DFT results

Compound  System  Method  Remark  IR intensity per cell with the field normal to the surface [km/mol]
slab of Si(001) with an otherwise unterminated 2×1 surface  band of the bend of GeH bonded to three Si (2 modes per cell) at the reacting site before the step H* + H* → H2(g) (at neighbouring atoms of two dimers in one row (Si-H and Ge-H)), simulation cell of 2.4 nm²  rev-vdW-DF2  not checked against measurements  0.0
α-cristobalite SiO2(101) surface with 4.9 single silanol groups per nm²  band of the skeletal bend at C bonded to Mo and O (mixed with the skeletal bend at Mo bonded to five C and O; the 2nd highest in wavenumber of 4 such; 3 modes per cell) at the reacting site after the step Mo(CO)6 → Mo(CO)5* + CO, simulation cell of 1.6 nm²  DFT-PBEsol  not checked against measurements; the product may have lower forms  0.1